Within r2SCAN meta-GGA, ordered Ba0.5Ca0.5Al [C2/m] is found to have a nearest neighbours (Al–Al) of 2.59 Å, a nearest neighbours (Ca–Al) of 3.24 Å and a nearest neighbours (Ba–Al) of 3.62 Å.

Within r2SCAN meta-GGA, Sr3Mg2 [R-3c] is found to have a nearest neighbours (Mg–Mg) of 3.14 Å and a nearest neighbours (Sr–Mg) of 3.62 Å.

Within r2SCAN meta-GGA, SrLaGa [Cmcm] is found to have a nearest neighbours (Ga–Ga) of 2.64 Å, a nearest neighbours (La–Ga) of 3.23 Å and a nearest neighbours (Sr–Ga) of 3.46 Å.

Na2CdPaS4 [P2/m] was studied in r2SCAN meta-GGA, where its nearest neighbours (Pa–S) equals 2.73 Å, its nearest neighbours (Cd–S) equals 2.74 Å and its nearest neighbours (Na–S) equals 2.84 Å.

CsPoF6 [R-3m] was studied in r2SCAN meta-GGA, where its nearest neighbours (Po–F) equals 2.05 Å and its nearest neighbours (Cs–F) equals 3.11 Å.

calcium nickel nitride [P4/mmm] was studied in r2SCAN meta-GGA, where its nearest neighbours (Ni–N) equals 1.76 Å and its nearest neighbours (Ca–N) equals 2.52 Å.

Within r2SCAN meta-GGA, La6GeN4 [Cmcm] is found to have a nearest neighbours (La–N) of 2.52 Å and a nearest neighbours (La–Ge) of 3.05 Å.

Within r2SCAN meta-GGA, SrLa2C [P-3m1] is found to have a nearest neighbours (La–C) of 2.65 Å and a nearest neighbours (Sr–Sr) of 3.88 Å.

Within r2SCAN+rVV10, CsAgCu2Br6 [P-1] is found to have a nearest neighbours (Cu–Br) of 2.36 Å, a nearest neighbours (Ag–Br) of 2.62 Å and a nearest neighbours (Cs–Br) of 3.62 Å.

Within r2SCAN+rVV10, Ba5Sb3 [P63/mcm] is found to have a nearest neighbours (Ba–Sb) of 3.45 Å.

Within r2SCAN meta-GGA, BaSr7Ca4 [Cm] is found to have a nearest neighbours (Ca–Ca) of 3.98 Å and a nearest neighbours (Ba–Ba) of 4.04 Å.

CsKBiF6 [P-31c] was studied in r2SCAN meta-GGA, where its nearest neighbours (Bi–F) equals 2.14 Å, its nearest neighbours (K–F) equals 2.66 Å and its nearest neighbours (Cs–F) equals 3.03 Å.

Within r2SCAN+U, La2CuCoO6 [P21/c] is found to have a nearest neighbours (Co–O) of 1.95 Å and a nearest neighbours (La–O) of 2.43 Å.

La6OsCl11 [C2/m] was studied in r2SCAN+rVV10, where its nearest neighbours (La–Os) equals 2.59 Å and its nearest neighbours (La–Cl) equals 2.88 Å.

Within r2SCAN+rVV10, K6Br5 [C2/m] is found to have a nearest neighbours (K–Br) of 3.28 Å.

Within r2SCAN meta-GGA, Na4UPu3S8 [R-3m] is found to have a nearest neighbours (U–S) of 2.80 Å, a nearest neighbours (Pu–S) of 2.81 Å and a nearest neighbours (Na–S) of 2.95 Å.

Within r2SCAN+rVV10, Cr(O2)F2 [C2/m] is found to have a nearest neighbours (O–O) of 1.31 Å and a nearest neighbours (Cr–F) of 1.92 Å.

LiTe3 [P-3c1] was studied in r2SCAN+rVV10, where its nearest neighbours (Te–Te) equals 2.86 Å and its nearest neighbours (Li–Te) equals 3.05 Å.

Within r2SCAN meta-GGA, Zr2CuSi [P21/m] is found to have a nearest neighbours (Cu–Si) of 2.37 Å and a nearest neighbours (Zr–Cu) of 2.74 Å.

Within r2SCAN meta-GGA, Na2BiF6 [P42/mnm] is found to have a nearest neighbours (Bi–F) of 2.14 Å and a nearest neighbours (Na–F) of 2.26 Å.

Ba3LaO4 [Pmn21] was studied in r2SCAN meta-GGA, where its nearest neighbours (La–O) equals 2.31 Å and its nearest neighbours (Ba–O) equals 2.63 Å.

Within r2SCAN meta-GGA, Zr4PtGa [P4/mcc] is found to have a nearest neighbours (Ga–Ga) of 2.72 Å, a nearest neighbours (Pt–Pt) of 2.72 Å and a nearest neighbours (Zr–Pt) of 2.86 Å.

La2Ga [Immm] was studied in r2SCAN meta-GGA, where its nearest neighbours (La–La) equals 3.16 Å and its nearest neighbours (La–Ga) equals 3.26 Å.

BiU2O2 [I4/mmm] was studied in r2SCAN meta-GGA, where its nearest neighbours (U–O) equals 2.34 Å and its nearest neighbours (Bi–U) equals 3.45 Å.